First-principles data

gas-phase reaction Ta(CH3O)5 → TaO(CH3O)4 + CH3 / r2SCAN+rVV10//PBE0-D3(BJ) (remark: not checked against measurements) / molar reaction enthalpy at 298 K 329.6 kJ/mol
Zr [P63/mmc, no. 194], solute Ru atoms / PBEsol on r2SCAN geometries (remark: the same calculation in r2SCAN missed its lab check on differences between solutes) / activation energy for vacancy-mediated diffusion at equilibrium, referenced to the most stable site 2.83 eV
hydroxylated (-111)-oriented monoclinic HfO2 surface with 2.3 × 10¹⁴ terminal and 2.3 × 10¹⁴ bridging OH per cm², band of the Mo-Cl stretch of Cl bonded to Mo (mixed with the skeletal bend at Hf bonded to seven O; 2 modes per cell) at the reacting site after the step O-H* + MoO2Cl2 → O-MoO2Cl* + HCl, simulation cell of 1.3 nm² / r2SCAN+rVV10 (remark: such values missed their lab check in r2SCAN+rVV10; the product may have lower forms; less sure, as it couples to atoms that were held) / ν̃_harm of the band's lowest-wavenumber component 406 cm^-1 / harmonic vibrational frequency of the band's highest mode 420 cm^-1
the gas-phase dissociative electron attachment e⁻ + CFCl2Br → CCl2Br⁻ + F / PBE0-D3(BJ)//ωB97X-D3(BJ) (remark: not checked against measurements) / thermochemical onset at 0 K 2.36 eV
Ta(NMe2)5 adsorbed on bare α-Al2O3(0001), coverage 0.73 per nm², intact / RPBE-D3//r2SCAN+rVV10 (remark: not checked against measurements; partly dissociated, with a bond stretched by over 18%; at best metastable, as a reacted form is lower in r2SCAN+rVV10) / E_ads (negative for stable adsorption) -2.51 eV
reaction Ir(CH2CHCHCH2)(Cp)* + O* → Ir(Cp)* + CH2CHCHCH2O* on Ir(211) / r2SCAN+rVV10//rev-vdW-DF2 (remark: the same calculation in rev-vdW-DF2 missed its lab check; the barrier may be far too high, as the path may not begin at the reactant's lowest pose; only an estimate, as no saddle converged) / activation energy relative to the separately adsorbed reactants 2.41 eV
gaseous acnac, name: the neutral radical of the 4-methylamino-3-penten-2-onato ligand / ωB97X-D3(BJ) / Hirshfeld charge of the oxygen atom -0.25 e / lowest net spin N_α − N_β on one CH3 group (Hirshfeld partitioning) -0.02 / maximum Hirshfeld α − β electron population of any one CH3 group 0.06 / integrated spin density on the N atom (Hirshfeld partitioning) 0.34 / lowest Hirshfeld spin population on one C atom that bears no H -0.06 / highest Hirshfeld spin population on one C atom that bears no H 0.02
Si-terminated bare CoSi2(111) surface (outermost trilayer Si-Co-Si), surface Co atom (bonded to H and 7 Si; 0.5 Å below the adsorbate-free surface's top heavy atom) beside reacted SiHMe3 (split into C3H9Si (on Co) and H (on Co and Si)), at a coverage of 0.91/nm² / RPBE ΔSCF on r2SCAN+rVV10 geometries (remark: its lab check passed, but had no case like this; its calibration, in a metal, may not carry over; other products may be lower) / E_B(Co 2p3/2) (E_F = 0, calibrated to one experimental line) 778.50 eV
a-SiO2 (4.1 OH/nm²), reaction O-[C2H6ClSi]* + MoO2Cl2 → O-MoOCl2(O[C2H6ClSi])* at a full inhibitor layer of dichlorodimethylsilane (bound by SiMe2Cl2 + H* → SiC2H6Cl* + HCl; 2.8 per nm²), less one molecule per cell,, supercell area of 1.45 nm² / r2SCAN+rVV10 (remark: not checked against measurements; an unconfirmed saddle; one patch of a glass that a learned potential made; the slab has a lower form) / apparent barrier (transition state vs. separated reactants) 1.20 eV / activation barrier from the adsorbed state 1.90 eV
amorphous WO3 slab with a surface OH density of 4.1 per nm², modeling the native oxide on tungsten, full inhibitor layer of acetic acid (bound by AcOH + OH* → C2H3O2* + H2O), 1.46 nm² slab cell, inhibitor loading 3.4 molecules/nm² / optB88-vdW//r2SCAN+rVV10 (remark: r2SCAN+rVV10 missed its lab check on layers' densities and losses; another form might fill its gaps; one patch of a glass that a learned potential made) / mean ΔE_rxn per molecule -0.01 eV / reaction energy for returning the most weakly bound molecule to the layer 0.21 eV
InGaZnO4 (R3m) with F on 6.25% of the O sites (3.1×10²¹ cm⁻³), crystal with Ga and Zn in separate layers, periodic array of neutral dopants, site beside 1 Ga and 3 Zn, at the undoped r2SCAN lattice, site symmetry 3m, no spin-orbit coupling / LAK on r2SCAN geometries (remark: the same calculation in HSE06 missed its lab check; another form is close in energy, and other methods may prefer it) / calculated band-gap change ΔE_g for jellium electron doping of the pure host to the same carrier concentration 0.034 eV / optical gap widening in a charged cell of the undoped host with as many extra electrons and a uniform positive background 2.003 eV / optical mass of the pristine host at the same free-electron density with compensating jellium 0.644 m_0 / unscreened ω_p of the jellium-compensated pristine host at equal electron concentration 2.56 eV
pristine MgO(100), surface Mg atom (bonded to 5 O, and to N of the adsorbate; 0.1 Å above the adsorbate-free surface's top heavy atom) beside intact adsorbed SiMe3(NMe2), at a coverage of 0.71/nm² / PBEsol ΔSCF on r2SCAN+rVV10 geometries (remark: its lab check passed, but had no case like this) / Mg 2p3/2 binding energy shift relative to the substrate peak 0.49 eV
gas-phase dissociative ionization e⁻ + Zr(OMe)4(OH2) → Zr(OMe)3(OH2)⁺ + OCH3 + 2 e⁻ / B2GP-PLYP-D3(BJ)//ωB97X-D3(BJ) (remark: not checked against measurements) / thermochemical onset at 0 K 9.37 eV
W(110) with 0.9×10¹⁴ cm⁻² Cl adsorbed on the terrace, etch step *WCl + *Cl → WCl2(g) (the W is an adatom, and takes Cl from the terrace), cell area 1.13 nm² / transition-state theory on r2SCAN+rVV10 (remark: not checked against measurements; a higher saddle may lie on the way; the products lie above the transition state) / base-10 logarithm of the rate constant over the barrier, in s⁻¹, at 25 °C -0.4 / base-10 logarithm of the rate constant over the barrier, in s⁻¹, at 250 °C 5.2 / base-10 logarithm of the rate constant over the barrier, in s⁻¹, at 600 °C 8.1
Ru(0001), with a quarter layer of O in hcp hollows (2×2), C atom (bonded to 2 O) of intact adsorbed CO2, coverage 0.99 per nm² / r2SCAN ΔSCF on r2SCAN+rVV10 geometries / E_B(C 1s) (E_F = 0, calibrated to one experimental line) 289.40 eV
Si–Ba pair (neutral atoms, isolated), lowest-energy state found, μ > 0 for Ba(δ+) polarity / scalar-relativistic r2SCAN / dipole moment at a separation of 1.2 Å 3.64 D / dipole moment at a separation of 1.3 Å 4.01 D / dipole moment at a separation of 1.4 Å 4.53 D / dipole moment at a separation of 1.5 Å 5.06 D / dipole moment at a separation of 1.6 Å 5.52 D / dipole moment at a separation of 1.8 Å 6.23 D